Calculated properties

TiN(100) slab, bare before N was replaced by 2 O at 1.4 per nm², recoil ejection of TiO2 from the surface, kick along the outward normal to the group TiO2 as a whole with ligands that it shared with its neighbours, which has 4 Ti-N and 4 O-Ti bonds to the surface and whose Ti lies 1.65 Å below the highest atom, 0.71 nm² cell at 0 K, one trajectory after a recoil of 13.15 eV
functional: r²SCAN molecular dynamics
TiO2 height at 97.62 fs relative to its initial position: 3.51 Å
TiO2 height at 122.35 fs relative to its initial position: 4.00 Å
TiO2 height at 151.57 fs relative to its initial position: 4.53 Å